DFT results

| compound | symmetry | theory | result |
|---|---|---|---|
| Rb3Y3NpTe8 | R-3m | r2SCAN+rVV10 | electron density of states mass 6.2 m_e; effective density of conduction states at 300 K 3.8e+20 per cm³; distance to the next conduction band of its spin 0.00 eV; distance to the conduction bottom of the other spin 1.11 eV; hole mass 1.1 m_e; hole density of states mass 1.5 m_e |
| Tl2AlPu3O12 | C2/m | DFT-r2SCAN | electron density of states mass 2.7 m_e; effective density of conduction states at 300 K 1.1e+20 per cm³; distance to the next conduction band of its spin 0.06 eV; distance to the conduction bottom of the other spin 0.22 eV; hole mass 28 m_e; hole density of states mass 16 m_e |
| Rb2Na2HgAs2 | R-3m | r2SCAN+rVV10 | electron density of states mass 0.27 m_e; effective density of conduction states at 300 K 3.4e+18 per cm³; distance to the next conduction band 1.96 eV; hole mass 2.1 m_e; hole density of states mass 8.5 m_e; effective density of valence states at 300 K 6.2e+20 per cm³ |
| potassium indium tungstate (KInW2O8) | P-3m1 | DFT-r2SCAN | electron density of states mass 11 m_e; effective density of conduction states at 300 K 8.9e+20 per cm³; distance to the next conduction band 0.22 eV; hole mass 3.6 m_e; hole density of states mass 9.5 m_e; effective density of valence states at 300 K 7.4e+20 per cm³ |
| TlTm2CuS4 | Cmcm | DFT-r2SCAN | electron density of states mass 1.0 m_e; effective density of conduction states at 300 K 2.5e+19 per cm³; distance to the next conduction band 0.00 eV; hole mass 0.86 m_e; hole density of states mass 0.98 m_e; effective density of valence states at 300 K 2.4e+19 per cm³ |
| CaLa2Fe3O9 | Pnma | r2SCAN+U | electron density of states mass 1.9 m_e; effective density of conduction states at 300 K 6.7e+19 per cm³; distance to the next conduction band of its spin 0.43 eV; hole mass 1.1 m_e; hole density of states mass 2.1 m_e; effective density of valence states at 300 K 7.9e+19 per cm³ |
| NaAg2GaF6 | P21/c | DFT-r2SCAN | electron density of states mass 0.50 m_e; effective density of conduction states at 300 K 8.7e+18 per cm³; distance to the next conduction band 2.42 eV; hole mass 23 m_e; hole density of states mass 18 m_e; effective density of valence states at 300 K 1.9e+21 per cm³ |
| SrLa2Se4 | Fd-3m | r2SCAN+rVV10 | electron density of states mass 1.0 m_e; effective density of conduction states at 300 K 2.6e+19 per cm³; distance to the next conduction band 0.00 eV; hole mass 1.4 m_e; hole density of states mass 6.3 m_e; effective density of valence states at 300 K 3.9e+20 per cm³ |
| Ba5Ir2O10 | C222_1 | DFT-r2SCAN | electron density of states mass 7.7 m_e; effective density of conduction states at 300 K 5.3e+20 per cm³; distance to the next conduction band of its spin 0.00 eV; hole mass 15 m_e; hole density of states mass 13 m_e; effective density of valence states at 300 K 1.1e+21 per cm³ |
| V(NH3)3F3 | P2_1/c | r2SCAN+U+rVV10 | electron density of states mass 19 m_e; effective density of conduction states at 300 K 2e+21 per cm³; distance to the next conduction band of its spin 0.00 eV; distance to the conduction bottom of the other spin 1.22 eV; hole mass 9.5 m_e; hole density of states mass 8.1 m_e |
| Na2SiN2 | Pbcn | DFT-r2SCAN | electron density of states mass 0.39 m_e; effective density of conduction states at 300 K 6.1e+18 per cm³; distance to the next conduction band 1.57 eV; hole mass 2.1 m_e; hole density of states mass 5.2 m_e; effective density of valence states at 300 K 3e+20 per cm³ |
| Nb(O2)F5 | Imm2 | r2SCAN+rVV10 | electron density of states mass 12 m_e; effective density of conduction states at 300 K 1e+21 per cm³; distance to the next conduction band of its spin 0.00 eV; hole density of states mass 49 m_e; effective density of valence states at 300 K 8.6e+21 per cm³; distance to the next valence band of its spin 0.01 eV |
| C4H12CuN8 | P-1 | r2SCAN+rVV10 | electron density of states mass 18 m_e; effective density of conduction states at 300 K 1.9e+21 per cm³; distance to the next conduction band of its spin 0.04 eV; hole mass 23 m_e; hole density of states mass 9.2 m_e; effective density of valence states at 300 K 7e+20 per cm³ |
| C6H12CuN2O8 | Fdd2 | r2SCAN+rVV10 | electron density of states mass 17 m_e; effective density of conduction states at 300 K 1.7e+21 per cm³; distance to the next conduction band of its spin 0.00 eV; distance to the conduction bottom of the other spin 2.39 eV; hole mass 7.4 m_e; hole density of states mass 3.9 m_e |
| C2H3K2O5P | P21/c | r2SCAN+rVV10 | electron density of states mass 14 m_e; effective density of conduction states at 300 K 1.3e+21 per cm³; distance to the next conduction band 0.00 eV; hole mass 46 m_e; hole density of states mass 18 m_e; effective density of valence states at 300 K 1.8e+21 per cm³ |
| ZrP2Se6 | R3 | r2SCAN+rVV10 | electron density of states mass 5.0 m_e; effective density of conduction states at 300 K 2.8e+20 per cm³; distance to the next conduction band 0.29 eV; hole mass 1.7 m_e; hole density of states mass 5.4 m_e; effective density of valence states at 300 K 3.1e+20 per cm³ |